Simulation summary

At the SevenNet-0 (machine-learned potential) level, ordered Hg0.2Zn0.4Cd0.4S0.2Te0.8 in #1 shows an E_f of -0.4 eV atom⁻¹.
At the r2SCAN-L level, SrMgAg5 in #119 (biaxially strained by -0.5% in the (001) plane) shows a DOS within ~0.2 eV of EF of 0.385 states/eV per atom.
At the MACE-MPA-0 (machine-learned potential) level, BaTeP2O8 in #12 shows a bulk modulus B of 57 GPa.
According to HSE06+D3, CdI2-type NiO2 (uniaxial [0001] strain of -3%) (remark: doubtful: two programs disagree under rVV10) has a harmonic average of the effective mass of holes over crystal directions of 1.878 mₑ.
At the PET-OMat-S (machine-learned potential) level, Ba2CoCuN in #123 shows a lowest optical-branch frequency at the BZ center (negative for an imaginary mode) of 44.20 cm-1.
According to DFT (PBEsol), MgPtF6 in #163 has an E_f of -2.2 eV atom⁻¹.
At the GAM level, Ca8Co in Fm-3m (+1.5% uniaxial strain along [110]) (remark: doubtful) shows a DOS within ~0.2 eV of EF of 0.934 states/eV per atom.
At the DFT (PBEsol) level, La4GeP2Se in #2 shows a calculated band gap Eg of 0.0 eV.
At the DFT (LDA) level, Mo3Te4 in R-3 shows a calculated band gap Eg of 0.0 eV. Experiment gives Mo3Te4 (R-3) a band gap of 0 eV (hR15, a metal, no gap).
At the mTASK level, gadolinium iron garnet (Gd3Fe5O12) shows a maximum local spin moment of 6.780 μ_B.
According to PET-MAD-S 1.6 (machine-learned potential), C54 TiGe2 (uniaxial [010] strain of -3%) has a strain energy of 7.764 meV/atom and a uniaxial stress σ (positive in tension) of -5.396 GPa.
According to PET-OMat-S (machine-learned potential), TbRu2GeC in #63 has a bulk modulus B of 167 GPa.